{"compound": "Na₂ThP₂(0001) slab", "space_group": "P3̄m1", "method": "r²SCAN", "surface energy γ [J/m2]": 0.24}
{"compound": "HfGaAlSi(101) slab", "space_group": "I4̄m2", "method": "r²SCAN", "surface energy γ [J/m2]": 1.29}
{"compound": "V₃Re₃OsGe(213̄1) slab", "space_group": "R3̄m", "method": "r²SCAN", "surface energy γ [J/m2]": 3.09}
{"compound": "Bi₂S(0001) slab", "space_group": "P3̄m1", "method": "r²SCAN", "surface energy γ [J/m2]": 0.04}
{"compound": "Cs₃Ag₃Sb₂(0001) slab", "space_group": "R3̄m", "method": "r2SCAN+rVV10", "surface energy γ [J/m2]": 0.27}
{"compound": "ScZr2N4", "space_group": "I-42d", "system": "(100) surface", "method": "r²SCAN", "surface energy γ [J/m2]": 1.02}
{"compound": "Ho₂V₂O₇(111) slab", "space_group": "Fd3̄m", "method": "r²SCAN", "surface energy γ [J/m2]": 0.97}
{"compound": "perovskite CaTiO₃(001) slab", "space_group": "Pnma", "method": "r²SCAN", "surface energy γ [J/m2]": 1.13}
{"compound": "Bi₂O₂SeCl(001) slab", "space_group": "P4/nmm", "method": "r2SCAN+rVV10", "surface energy γ [J/m2]": 0.24}
{"compound": "TlLaCu₆Al₈O₂₄(100) slab", "space_group": "Pm3̄", "method": "r²SCAN", "remark": "may be polar", "surface energy γ [J/m2]": 1.69}
{"compound": "CaB₂O₄(110) slab", "space_group": "P2₁", "method": "r²SCAN", "surface energy γ [J/m2]": 0.97}
{"compound": "NiMnAl₂O₆(112̄) slab", "space_group": "P1̄", "method": "r2SCAN+U", "surface energy γ [J/m2]": 1.63}